Simulation summary

Q: What does DFT (LDA) give for a neutral Zn-on-Te antisite (site 2 of 4) in HgZn5Te6 in R3 (24-atom cell, from the pure elements) (remark: doubtful: it includes the strain energy of another functional's geometry)?
A: The E_f is 3.74 eV.

Task: estimate the r2SCAN+SOC result for the Cu_Ga× defect (3-fold site) in La2Cu3Ga6 in P31m (vs. pure elements, 33 atoms/cell) (remark: doubtful: it includes the strain energy of another functional's geometry).
Answer: E_f 1.01 eV

Q: What does r2SCAN+D3(BJ) give for the Ca_i× defect in Ca6ZrSe8 in Fm-3m (vs. pure elements, 30 atoms/cell) (remark: doubtful: it includes the strain energy of another functional's geometry)?
A: The E_f is -2.03 eV.

Q: What does DFT-r2SCAN give for the P_Al× defect (site 4 of 4) in In2Al4P5Sb in Cm (vs. pure elements, 36 atoms/cell)?
A: The E_f is 3.24 eV.

Q: What does r2SCAN+SOC give for the V_Ag× defect (site 1 of 3) in Mg3AuAg2 in P-3m1 (vs. pure elements, 36 atoms/cell) (remark: doubtful: it includes the strain energy of another functional's geometry)?
A: The E_f is 0.27 eV.

Q: What does DFT-r2SCAN give for the Ni_Co× defect (next to 8 Co and 4 Fe) in Fe2Co5Ni in I4/mmm (vs. pure elements, 32 atoms/cell)?
A: The E_f is -0.13 eV.

Q: What does DFT-PBEsol give for the V_Ru× defect in CeRu2P2 in I4/mmm (vs. pure elements, 25 atoms/cell)?
A: The E_f is 1.59 eV.

Task: estimate the DFT-PBEsol result for the Pd_Ga× defect (5-fold site) in Y2Pd4Ga3Ge in P-4m2 (vs. pure elements, 30 atoms/cell).
Answer: E_f 1.20 eV